DFT results

tetragonal CaZnSbF [P4/nmm], calculated at 300 K | r2SCAN | lattice thermal conductivity: 2.0 W/(m K) | isotopically pure lattice thermal conductivity: 2.0 W/(m K) | lattice thermal conductivity in 100 nm grains: 1.6 W/(m K) | lattice thermal diffusivity: 0.99 mm²/s | isochoric heat capacity: 1.97 MJ/(m³ K) | heat capacity weighted anharmonic linewidth percent of frequency: 4.5